Within r²SCAN, orthorhombic Mg3Rh4B2 [Cmmm, No. 65] is found to have an enthalpy of formation of -0.4 eV atom⁻¹. Within r2SCAN, harmonic, orthorhombic SrSi6N8 [Imm2, No. 44] is found to have a minimum optical phonon frequency at q = 0 (r2SCAN, imaginary given as negative) of 84 cm-1, a maximum Γ-point phonon frequency ω_max (r²SCAN, no non-analytic term correction) of 1118 cm-1, a DFT (r2SCAN) frequency of the lowest-lying period-doubling lattice mode (imaginary taken as negative) of 44 cm-1, a max. imag. phonon freq. (r2SCAN, listed as negative, 0 if none) of 0 cm-1, a highest r2SCAN phonon frequency of 1177 cm-1 and an average phonon frequency ⟨ω⟩ calculated with r2SCAN of 561 cm-1.